Simulation summary

Compound & Space group & System & Theory & Remark & Result \\
\hline
Co3NiSi8 & #221 & - & r²SCAN & doubtful & DOS near E_F (about ±0.4 eV) 0.272 states/eV per atom \\
BeTa3Ga & #12 & aluminum-on-gallium substitution (Al_{Ga}), 1/6 substitution & GGA-PBEsol & - & DOS near E_F (about ±0.4 eV) 0.521 states/eV per atom \\
ordered Hf0.5Ti0.5Si2 & #38 & neutral titanium-on-hafnium antisite defect (Ti_{Hf}), 30-atom simulation cell & rev-vdW-DF2 & - & DOS near E_F (about ±0.4 eV) 0.273 states/eV per atom \\
Mo3CrN4 & #187 & tungsten-on-molybdenum substitution (W_{Mo}) (site 2 of 2), 1/12 substitution & r²SCAN & doubtful & DOS near E_F (about ±0.4 eV) 0.529 states/eV per atom \\
ordered Sn0.3125Ge0.6875 & #25 & - & r²SCAN & - & DOS near E_F (about ±0.4 eV) 0.040 states/eV per atom \\
δ-AuSn & #194 & - & rev-vdW-DF2 & - & DOS near E_F (about ±0.4 eV) 0.348 states/eV per atom \\
NbPt2Si3 & #26 & - & GGA-PBEsol & - & DOS near E_F (about ±0.4 eV) 0.301 states/eV per atom \\
BaFe2PbO6 & #123 & fluorine-on-oxygen substitution (F_{O}) (6-fold site), doped with 16.7% fluorine & GGA-PBE & - & DOS near E_F (about ±0.4 eV) 0.309 states/eV per atom; spin polarisation near the Fermi level -31.63 %; total spin magnetic moment of the cell 6.914 Bohr magnetons; max. atomic spin moment m_s 2.828 Bohr magnetons \\
MgAl3B8 & #191 & carbon-on-boron substitution (C_{B}) (site 2 of 2), doped with 12.5% carbon & LDA (VWN) & - & DOS near E_F (about ±0.4 eV) 0.144 states/eV per atom \\
pyrite-type CuS2 & - & neutral interstitial sulfur (S_{i}), 24-atom simulation cell & LDA & - & DOS near E_F (about ±0.4 eV) 0.428 states/eV per atom \\
Li2PtSb & #216 & - & GGA-PBE & - & DOS near E_F (about ±0.4 eV) 0.299 states/eV per atom \\
CsCl-type SiRu & Pm-3m & neutral C interstitial, 32-atom cell & GGA-PBEsol & doubtful & DOS near E_F (about ±0.4 eV) 0.279 states/eV per atom \\
La5Pb3 & #193 & strontium-on-lanthanum substitution (Sr_{La}) (8-fold site), 1/20 substitution & GGA-PBE & - & DOS near E_F (about ±0.4 eV) 1.030 states/eV per atom \\
TaMo & Pm-3m & - & GGA-PBEsol & - & DOS near E_F (about ±0.4 eV) 0.675 states/eV per atom; ħω_p (directional average) 8.175 eV; orientationally averaged ρλ figure of merit 6.658 10⁻¹⁶ Ω m²; ΔE_mix vs. Im-3m Mo and Im-3m Ta -193.7 meV atom⁻¹ \\
calcite-type FeBO3 & - & silicon-on-boron substitution (Si_{B}), doped with 25% silicon & vdW-DF-C09 & not the ground state & DOS near E_F (about ±0.4 eV) 0.525 states/eV per atom; spin polarisation near the Fermi level -77.84 %; total spin magnetic moment of the cell 18.91 Bohr magnetons; max. atomic spin moment m_s 3.987 Bohr magnetons \\
Ru3RhAl4 & #229 & - & GGA-PBEsol & - & DOS near E_F (about ±0.4 eV) 0.654 states/eV per atom \\
TiMoAl6 & #12 & neutral interstitial nitrogen atom (N_{i}), 24-atom simulation cell & GGA-PBEsol & - & DOS near E_F (about ±0.4 eV) 0.365 states/eV per atom \\
tetragonal CrB & I41/amd & (110) surface, 4.1 Å film & r²SCAN & - & DOS near E_F (about ±0.4 eV) 0.631 states/eV per atom \\
TaW2HfSe8 & #187 & phosphorus-on-selenium substitution (P_{Se}) (site 2 of 4), doped with 4.17% phosphorus & PBE+D3(BJ) & - & DOS near E_F (about ±0.4 eV) 0.346 states/eV per atom \\
ordered Zr0.5Ti0.5Si2 & #38 & neutral zirconium-site vacancy (V_{Zr}), 30-atom simulation cell & optB88-vdW & - & DOS near E_F (about ±0.4 eV) 0.280 states/eV per atom \\
Mo3ReS8 & Pmm2 & Bi substituting for Mo (site 1 of 3), 1 in 6 & GGA-PBEsol & - & DOS near E_F (about ±0.4 eV) 0.405 states/eV per atom \\
MoSi3C4 & #156 & neutral carbon-site vacancy (V_{C}) (site 1 of 4), 32-atom simulation cell & LDA & doubtful: the average over energy may be far from the value at the Fermi level itself, and can even change the other way & DOS near E_F (about ±0.4 eV) 0.322 states/eV per atom \\
ordered Sn0.25Ge0.75 & #156 & neutral germanium-site vacancy (V_{Ge}) (next to 1 Ge and 3 Sn), 36-atom simulation cell & r²SCAN & - & DOS near E_F (about ±0.4 eV) 0.179 states/eV per atom \\
WGeSi & #107 & gallium-on-germanium substitution (Ga_{Ge}), 1/9 substitution & GGA-PBE & - & DOS near E_F (about ±0.4 eV) 0.225 states/eV per atom \\
NbMoS4 & #187 & ε_biaxial = +3%, strain plane (0001) & PBE+D3(BJ) & doubtful & DOS near E_F (about ±0.4 eV) 0.382 states/eV per atom \\
ZrTi2N3 & #164 & hafnium-on-zirconium substitution (Hf_{Zr}), 1/4 substitution & revPBE & - & DOS near E_F (about ±0.4 eV) 0.375 states/eV per atom \\
SnSi4C2Ge3 & Cm & P substituting for Ge (site 3 of 3), 1 in 9 & GGA-PBEsol & - & DOS near E_F (about ±0.4 eV) 0.107 states/eV per atom \\
NbAsP & #12 & chlorine-on-phosphorus substitution (Cl_{P}), 1/12 substitution & LDA & - & DOS near E_F (about ±0.4 eV) 0.233 states/eV per atom \\
Ru8Ge2BP & I4mm & - & GGA-PBEsol & - & DOS near E_F (about ±0.4 eV) 0.868 states/eV per atom \\
TaSi4C5 & P3m1 & - & GGA-PBE & - & DOS near E_F (about ±0.4 eV) 0.206 states/eV per atom \\
InSb3Te6 & R3m & As substituting for Te (site 2 of 6), 1 in 24 & r2SCAN+D3(BJ) & doubtful & DOS near E_F (about ±0.4 eV) 0.146 states/eV per atom \\
PdPt3Ge2Si2 & #9 & - & GGA-PBE & - & DOS near E_F (about ±0.4 eV) 0.275 states/eV per atom; formation energy referenced to the Pmn21 phases of Pd2GeSi and Pt2GeSi -13.14 meV atom⁻¹ \\